At the LDA level, Co6PtPd (P4/mmm) shows a near-Fermi-level density of states (DOS, window half-width ≈ 0.2 eV) of 1.161 states/eV per atom, a spin polarisation near the Fermi level of -70.56 % and a largest atomic spin magnetic moment of 1.809 μ_B. At the LDA level, Lu3PtAu2 (P4/mmm) shows a near-Fermi-level density of states (DOS, window half-width ≈ 0.2 eV) of 0.529 states/eV per atom. At the HSE level, CuBeSe2 (I-42d) (+0.5% uniaxial strain along [110]) shows a near-Fermi-level density of states (DOS, window half-width ≈ 0.2 eV) of 0.510 states/eV per atom. According to LDA (VWN), Sc5IrIn4 (P4/mmm) (+1% biaxial strain in the (001) plane) has a near-Fermi-level density of states (DOS, window half-width ≈ 0.2 eV) of 0.811 states/eV per atom. According to HSE03, TiMnIrRu (P42/mmc) has a near-Fermi-level density of states (DOS, window half-width ≈ 0.2 eV) of 0.421 states/eV per atom, a spin polarisation near the Fermi level of 75.10 % and a largest atomic spin magnetic moment of 4.073 μ_B. According to GGA-PBEsol, Cd2YPt (Cmcm) has a near-Fermi-level density of states (DOS, window half-width ≈ 0.2 eV) of 0.438 states/eV per atom, a modulus of rigidity (Hill average) of 32.84 GPa, a Hill-averaged Young's modulus of 88.43 GPa, a Voigt-Reuss-Hill Poisson ratio ν_VRH of 0.346, a polycrystalline longitudinal sound velocity of 3.737 km s⁻¹ and an isotropic aggregate V_S of 1.811 km s⁻¹. According to r²SCAN, Ni6AlTe2 (I4mm) has a near-Fermi-level density of states (DOS, window half-width ≈ 0.2 eV) of 0.588 states/eV per atom. According to r²SCAN, Pd2AuCoSn4 (P-3m1) has a near-Fermi-level density of states (DOS, window half-width ≈ 0.2 eV) of 0.553 states/eV per atom. According to HSE, CaNi2AlSi (I-4m2) (on the lattice of CaNi2AlGa) has a near-Fermi-level density of states (DOS, window half-width ≈ 0.2 eV) of 0.394 states/eV per atom. At the HSE12s level, Fe7Pd (I4/mmm) (on the lattice of Fe7Ni) shows a near-Fermi-level density of states (DOS, window half-width ≈ 0.2 eV) of 0.328 states/eV per atom, a spin polarisation near the Fermi level of -40.52 % and a largest atomic spin magnetic moment of 3.263 μ_B. At the r²SCAN level, Tl2Bi2Se5 (P-3m1) shows a near-Fermi-level density of states (DOS, window half-width ≈ 0.2 eV) of 0.279 states/eV per atom. According to AM05, Nb3Au2 (I4/mmm) (+3% uniaxial strain along [001]) has a near-Fermi-level density of states (DOS, window half-width ≈ 0.2 eV) of 0.723 states/eV per atom.